HSE06 hybrid DFT gives a N(O)-N(O) pair in theta-Al2O3 (lowest-energy structure taken separately for each charge) (remark: not checked against measurements) an algebraically smallest eigenvalue of Pij, the elastic dipole tensor, in the 0 charge state (positive if the crystal expands) of -9.3 eV, an intermediate eigenvalue of the elastic dipole tensor in charge state 0 (positive for lattice expansion) of 7.9 eV and a highest principal component of the elastic dipole tensor, P_max (charge state 0, positive for expansion of the host) of 10.7 eV.

HSE06 hybrid DFT predicts that a Te(Si)-Bi(Si) pair in Si-I (lowest-energy structure taken separately for each charge) has an algebraically smallest eigenvalue of Pij, the elastic dipole tensor, in the 0 charge state (positive if the crystal expands) of 13.6 eV, an intermediate eigenvalue of the elastic dipole tensor in charge state 0 (positive for lattice expansion) of 13.6 eV and a highest principal component of the elastic dipole tensor, P_max (charge state 0, positive for expansion of the host) of 17.8 eV.

DD-r2SCAN predicts that an O(C)-Mg(Si) pair in 4H-SiC (lowest-energy structure taken separately for each charge) (remark: not checked against measurements) has an algebraically smallest eigenvalue of Pij, the elastic dipole tensor, in the -1 charge state with EF at the valence-band edge (positive if the crystal expands) of 5.4 eV, a middle eigenvalue of the elastic dipole tensor, charge state -1, EF at the valence band maximum (positive for lattice expansion) of 8.4 eV and a largest principal elastic dipole component, q = -1, Fermi level referenced to and set at the VBM (positive sign for lattice dilation) of 17.9 eV.

r2SCAN meta-GGA gives a vacancy of O next to interstitial H in Cu2O (Pn-3m) (in its lowest form at each charge) (remark: not checked against measurements) an algebraically smallest eigenvalue of Pij, the elastic dipole tensor, in the -1 charge state with EF at the valence-band edge (positive if the crystal expands) of -15.5 eV, a middle eigenvalue of the elastic dipole tensor, charge state -1, EF at the valence band maximum (positive for lattice expansion) of -13.9 eV and a largest principal elastic dipole component, q = -1, Fermi level referenced to and set at the VBM (positive sign for lattice dilation) of -13.1 eV.

HSE06 hybrid DFT predicts that a Mg(Al)-C(N) pair in wurtzite AlN (P63mc) (lowest-energy structure taken separately for each charge) (remark: the pair may not be bound; not checked against measurements) has an algebraically smallest eigenvalue of Pij, the elastic dipole tensor, in the -2 charge state with EF at the valence-band edge (positive if the crystal expands) of -3.8 eV, a middle eigenvalue of the elastic dipole tensor, charge state -2, EF at the valence band maximum (positive for lattice expansion) of 22.9 eV and a largest principal elastic dipole component, q = -2, Fermi level referenced to and set at the VBM (positive sign for lattice dilation) of 22.9 eV.